Calculated properties

| Compound | Symmetry | Method | Mean atomic volume [A^3/atom] |
|---|---|---|---|
| B8 Cr1 W1 | C2/m | PET-OMat-S (machine-learned potential) | 8 |